{"formula": "SiH4 on amorphous SiO2 bearing 2.1 nm⁻² –OSi(CH3)3 and 2.1 nm⁻² OH", "case": "intact molecule, surface coverage 0.69 nm^-2", "xc": "ωB97M-V//r2SCAN+rVV10", "remark": "not checked against measurements; distant slab atoms move, so it may depend on the cell's size; one small patch, and a learned potential made the glass; the surface is metastable, as it has a lower form", "adsorption energy (negative if bound) [eV]": -0.39}
{"formula": "aqueous conversion of [MoO2(O2)(H2O)2] (roughly trigonal prismatic, singlet, ligand bound by 2 O) to [MoO(O2)(OH)2(H2O)] (octahedral, singlet, ligand bound by 2 O)", "case": "balanced by liquid water; ligand, in any protonation state: peroxide", "xc": "ωB97M-V/SMD//B3LYP-D4 with no outer waters", "remark": "not checked against measurements", "standard Gibbs energy change at 25 °C [kJ/mol]": 1.2}
{"formula": "one H atom captured by and sitting in an O vacancy of amorphous InGaZnO4", "case": "defect charge -1, H bridging two In at 1.74 and 1.93 Å, H to nearest O 2.26 Å", "xc": "r2SCAN", "remark": "a learned potential made the glass; this method's wavenumbers just missed their lab check", "highest harmonic wavenumber of H [cm-1]": 1799, "Bader charge of H [e]": -0.41}
{"formula": "pristine MgO (100) facet", "case": "In atom (bonded to 3 C, and to O of the surface) of intact adsorbed InMe3, coverage 0.71 × 10¹⁴ cm⁻²", "xc": "r2SCAN+rVV10", "shortest bond length In-C [Å]": 2.19, "longest bond length In-C [Å]": 2.20, "bond length In-O (to the surface) [Å]": 2.30, "height above the adsorbate-free surface's top heavy atom [Å]": 2.4}